| Compound | Symmetry | Theory | Result |
|---|---|---|---|
| Al2SiTe | I-42d | an optimally tuned hybrid (PBE-based) | tuned amount of Fock exchange in the short range 23.6 %; Wannier function spread (tuning orbital) 3.99 Å² |
| Mg2SrH6 | P4/mmm | the RPA on a reaction (on r2SCAN's orbitals) | ΔE_RPA for H2 evolution 0.88 eV per molecule |
| CaCo2Ni3 | Cmmm | r2SCAN | shear modulus G 58 GPa; elastic modulus (E) 152 GPa |
| (302)-oriented CsAsCl4 surface | Pbcm | r2SCAN | surface formation energy 0.08 J/m² |
| (0001)-oriented Sn3Zr5 surface | P6_3/mcm | PBEsol | vacuum work function 3.39 eV |
| (010)-oriented Co3C surface | Pnma | r2SCAN | surface formation energy 2.34 J/m² |
| ZnAgLaAs2 | P2/m | r2SCAN | high-frequency dielectric constant ε_∞ (r2SCAN) 15.79 |
| Al2BeSiN4 | Pc | a learned potential, Reuss's bound at 300 K, on a structure that the potential relaxed and DFT didn't | K_R (300 K, MLIP) 216.2 GPa |
| (010)-oriented Fe2Ba2LiN3 surface | C2/c | r2SCAN | surface formation energy 0.82 J/m² |
| (101)-oriented AuMn surface | P4/mmm | r2SCAN | vacuum work function 4.31 eV |
| Th3CaAs4 | Pm-3m | r2SCAN | calculated band gap E_g 0.00 eV |
| ScAsS4 | P-1 | r2SCAN+rVV10 | shear modulus G 15 GPa; elastic modulus (E) 37 GPa |